First-principles data

rev-vdW-DF2 run on PbSnPF (No. 38) finished: volume = 23.2 Å³ per atom
r²SCAN run on NiAs-type BaO (P63/mmc), +1% biaxial strain in the (0001) plane, other dimensions held finished: theoretical smallest direct gap = 2.917 eV; vs lab value: unstrained BaO (NaCl type, Fm-3m): smallest direct gap = 3.98 eV (single crystal, 2 K, direct gap at X point)
PBE+U run on NaV3NbO9 (Pmn21) finished: largest spin moment on one atom = 1.060 μB
PBE run on Si (Ia-3), +1.5% biaxial strain in the (001) plane finished: density = 2.473 g/cm³, mean distance to the nearest neighbour = 2.345 Å, shortest distance from Si to its first shell of neighbours = 2.345 Å, longest distance from Si to its first shell of neighbours = 2.422 Å, strain normal to the (001) plane = -0.803 %; vs lab value: Si (Si-III (gamma), cubic, Ia-3): density = 2.559 g/cm³ (metastable, after pressure release)